First-principles data

We ran HSE06 on Pd2NiSn4 [#166] (+3% [1-100] uniaxial strain) and found that its mean density of states in a window of roughly ±0.2 eV centred on EF is 0.292 states/eV per atom, its total energy per atom referenced to zero strain is 3.704 meV per atom and its uniaxial stress (tension positive) is 1.840 GPa.
When TaPd6Al [P4/mmm] (+2% uniaxial strain along [001]) is calculated with WC, the mean density of states in a window of roughly ±0.2 eV centred on EF is 0.127 states/eV per atom.
We ran r2SCAN on FeB-type titanium monoboride and found that its mean density of states in a window of roughly ±0.2 eV centred on EF is 0.458 states/eV per atom, its Voigt–Reuss–Hill shear modulus is 202.3 GPa, its Hill Young's modulus EH is 462.4 GPa, its νH is 0.143, its speed of sound (longitudinal, polycrystalline) is 10.27 km/s and its isotropic aggregate VS is 6.633 km/s. Experiment gives TiB (Pnma) a Young's modulus of 467 GPa.
When La4ZrN5 [I4/m] is calculated with r2SCAN, the mean density of states in a window of roughly ±0.2 eV centred on EF is 0.196 states/eV per atom, the Voigt–Reuss–Hill shear modulus is 76.73 GPa, the Hill Young's modulus EH is 194.9 GPa, the elastic stiffness coefficient c11 is 245.1 GPa, the elastic stiffness coefficient c12 is 95.81 GPa and the elastic stiffness coefficient c13 is 91.06 GPa.
When NiPt6In [#123] is calculated with r2SCAN, the mean density of states in a window of roughly ±0.2 eV centred on EF is 1.203 states/eV per atom.
When Cs2IrCl2Br4 [#139] is calculated with r2SCAN, the mean density of states in a window of roughly ±0.2 eV centred on EF is 0.703 states/eV per atom, the spin polarisation near the Fermi level is -94.73 % and the largest atomic spin magnetic moment is 0.607 μ_B.
When HfPt2Se5Te [#156] (biaxial ε∥ = +0.75%, (0001) plane) is calculated with MS-B86bl, the mean density of states in a window of roughly ±0.2 eV centred on EF is 0.125 states/eV per atom.
When Sr2Au3Ag4 [Fmmm] (-1.5% uniaxial strain along [001]) is calculated with PBEsol, the mean density of states in a window of roughly ±0.2 eV centred on EF is 0.331 states/eV per atom, the total energy per atom referenced to zero strain is 1.479 meV per atom and the uniaxial stress (tension positive) is -1.594 GPa.
We ran r2SCAN on Zr2Si [I4/mcm] and found that its mean density of states in a window of roughly ±0.2 eV centred on EF is 0.442 states/eV per atom.
We ran PBEsol on Ni4AuIn [C2/m] (at 7.5 GPa) and found that its mean density of states in a window of roughly ±0.2 eV centred on EF is 1.138 states/eV per atom.
We ran r2SCAN on Ti2Cu3Ga [#65] and found that its mean density of states in a window of roughly ±0.2 eV centred on EF is 0.656 states/eV per atom, its spin polarisation near the Fermi level is 6.70 % and its largest atomic spin magnetic moment is 0.928 μ_B.
When ferrous telluride [#225] (lattice fixed to that of GaTe) is calculated with r2SCAN, the mean density of states in a window of roughly ±0.2 eV centred on EF is 2.506 states/eV per atom, the mean Fermi velocity ⟨vF⟩ is 1.352 10⁵ m/s, the spin polarisation near the Fermi level is -83.37 % and the largest atomic spin magnetic moment is 3.424 μ_B. As measured, unstrained FeTe (P4/nmm) has an ordered moment of 2 μB (for Fe, approximate value, slight excess Fe, neutron diffraction).
When Zr3MoRu2Si3 [#38] (-1.5% [001] uniaxial strain) is calculated with optB88-vdW (remark: doubtful: the average over energy may be far from the value at the Fermi level itself, and can even change the other way), the mean density of states in a window of roughly ±0.2 eV centred on EF is 0.371 states/eV per atom.
When TaNbVN3 [P3m1] (+1.5% biaxial strain in the (0001) plane) is calculated with WC, the mean density of states in a window of roughly ±0.2 eV centred on EF is 0.152 states/eV per atom, the total energy per atom referenced to zero strain is 10.17 meV per atom and the average in-plane stress (tensile positive) is 10.86 GPa.
When LuMoN2 [#166] (lattice fixed to that of ScMoN2) is calculated with r2SCAN, the mean density of states in a window of roughly ±0.2 eV centred on EF is 0.330 states/eV per atom and the mean Fermi velocity ⟨vF⟩ is 5.265 10⁵ m/s.
When Ti3PtAu2 [P4/mmm] (on the lattice of Sc3PtAu2) is calculated with OFR2, the mean density of states in a window of roughly ±0.2 eV centred on EF is 1.761 states/eV per atom.
When MoRu3Ni2 [Amm2] (-1% uniaxial strain along [100]) is calculated with HSE06 (remark: doubtful: the k-mesh, or the interpolation on it, may be too coarse), the mean density of states in a window of roughly ±0.2 eV centred on EF is 0.709 states/eV per atom.
When Sr2Rh2GeSi [#99] (ε_biax = -3% in the (001) plane, all other strains zero) is calculated with LDA, the mean density of states in a window of roughly ±0.2 eV centred on EF is 0.510 states/eV per atom.
We ran LDA on VCu8 [#139] and found that its mean density of states in a window of roughly ±0.2 eV centred on EF is 0.718 states/eV per atom, its spin polarisation near the Fermi level is 37.68 % and its largest atomic spin magnetic moment is 1.876 μ_B.
When La2Co4GeSb3 [P-4m2] is calculated with r2SCAN+SOC, the mean density of states in a window of roughly ±0.2 eV centred on EF is 0.681 states/eV per atom, the largest atomic spin magnetic moment is 1.152 μ_B and the maximum on-site orbital magnetic moment (absolute value) is 0.075 μ_B.
We ran vdW-DF-cx on IrCo8 [I4/mmm] and found that its mean density of states in a window of roughly ±0.2 eV centred on EF is 1.353 states/eV per atom, its spin polarisation near the Fermi level is -39.71 % and its largest atomic spin magnetic moment is 1.567 μ_B.
When CeCo3B2 [#191] (biaxial ε∥ = +3%, (0001) plane) is calculated with r2SCAN (remark: doubtful), the mean density of states in a window of roughly ±0.2 eV centred on EF is 0.684 states/eV per atom.
We ran optB88-vdW on CoCu2Al3 [#123] and found that its mean density of states in a window of roughly ±0.2 eV centred on EF is 0.345 states/eV per atom, its spin polarisation near the Fermi level is -15.77 % and its largest atomic spin magnetic moment is 0.494 μ_B.
We ran PBEsol on RhZn7 [#225] (lattice fixed to that of RhPd7) (remark: doubtful) and found that its mean density of states in a window of roughly ±0.2 eV centred on EF is 0.339 states/eV per atom.